At the MACE-MPA-0 (machine-learned potential) level, a Se-on-Nb substitution in fergusonite NbYO4 (substituted fraction x = 1/4) shows an energy of substitution of 7.4 eV.